Relaxed structures from a DFT study of the reaction Ge-Se + H2O → Ge-OH + H-Se of one molecule with one Ge-Se bond in amorphous GeSe

They can include metastable forms, forms that only their symmetry keeps from distorting, and reference structures, such as a clean host or a free molecule. Many lattices were held, and may come from another functional. Learned potentials proposed many of the starting structures, and made any amorphous part.

A cell of the film after the reaction (52 Ge, 2 H, 1 O and 52 Se atoms), relaxed in r2SCAN+rVV10:
107
Lattice="14.0335 0.3894 -0.0384 0.3853 14.0946 -0.0545 -0.0326 -0.0548 14.224" pbc="T T T"
Ge 13.694 11.152 -0.062
Ge 6.024 0.705 0.014
Ge 6.91 4.537 -0.035
Ge 8.579 1.049 0.105
Se 12.102 5.062 0.249
Se 0.329 7.574 0.161
O 13.313 12.853 0.449
Ge 0.347 5.239 0.464
Ge 4.071 7.982 0.986
Se 8.768 5.853 1.11
Ge 2.965 2.171 1.173
Ge 4.217 11.925 1.208
Se 8.249 11.857 1.227
H 12.815 12.912 1.286
Se 6.475 8.285 1.458
Ge 10.303 10.873 1.994
Ge 6.293 10.647 2.101
Se 4.827 0.779 2.212
Se 12.913 1.734 2.177
Se 8.155 2.014 2.445
Se 4.927 4.647 2.427
Ge 9.336 4.095 2.548
Se 1.206 4.602 2.58
Ge 0.515 7.966 2.567
Se 0.293 10.313 2.56
Ge 1.249 1.316 3.037
Ge 2.898 7.706 3.087
Ge 11.68 3.484 3.236
Se 10.377 8.819 3.196
Se 11.262 12.659 3.231
Se 1.929 13.079 3.354
Ge 5.871 2.681 3.647
Ge 7.593 7.846 3.801
Se 3.529 9.896 3.77
Ge 13.277 5.248 3.95
Ge 3.829 5.78 4.299
Se 7.137 10.388 4.411
Ge 12.875 11.261 4.399
Se 8.424 4.884 4.621
Ge 13.307 7.656 4.577
Se 11.209 2.153 5.136
Ge 0.675 12.424 5.295
Se 5.602 7.066 5.442
Ge 11.505 9.297 5.378
Ge 1.181 1.744 5.469
Se 7.009 14.178 5.478
Ge 5.058 9.49 5.559
Se 0.174 3.934 6.019
Ge 9.337 3.236 6.068
Se 1.127 7.429 6.142
Se 3.363 1.725 6.344
Ge 2.33 5.301 6.435
Se 2.204 11.073 6.508
Ge 9.634 11.334 6.644
Se 13.877 0.596 6.735
Ge 8.011 1.304 6.948
Se 10.331 13.879 6.932
Ge 5.761 12.665 7.033
Se 8.73 7.971 7.061
Se 6.423 4.821 7.826
Se 10.301 4.451 7.893
Ge 4.399 9.05 8.049
Ge 8.48 5.909 8.238
Se 13.31 10.762 8.315
Se 7.715 11.534 8.285
Ge 6.998 9.184 8.373
Ge 2.551 12.464 8.425
Ge 2.815 0.947 8.676
Ge 11.031 11.163 8.779
Ge 3.571 5.965 8.913
Se 5.571 14.12 9.128
Ge 7.08 1.53 9.269
Se 0.434 3.637 9.328
Ge 10.736 13.575 9.297
Se 4.172 10.942 9.534
Ge 0.491 11.994 9.724
Se 3.803 3.684 9.922
Ge 12.96 14.272 9.949
Ge 6.178 3.765 10.026
Se 1.536 6.945 10.283
Se 5.367 7.203 10.499
Ge 8.262 8.857 10.515
Ge 13.519 2.33 10.603
Se 8.818 6.389 10.607
Se 8.654 0.47 10.719
Se 10.533 9.723 10.661
Ge 0.252 5.147 11.178
Se 11.421 3.373 11.334
Ge 6.693 5.564 11.75
Ge 3.369 8.112 11.856
Se 1.011 11.272 11.882
Ge 11.834 5.766 12.024
Ge 3.388 0.079 12.101
Se 12.25 13.923 12.233
H 13.549 13.078 12.353
Se 7.568 9.465 12.633
Ge 9.352 11.253 12.695
Se 4.75 2.114 12.811
Ge 0.198 1.878 13.036
Se 8.454 3.019 12.995
Se 1.607 3.964 13.004
Se 5.469 12.657 13.279
Se 3.893 6.306 13.526
Ge 11.824 2.412 13.81
Se 1.694 0.231 14.033
Se 3.379 9.93 14.137
Se 11.133 10.058 14.134
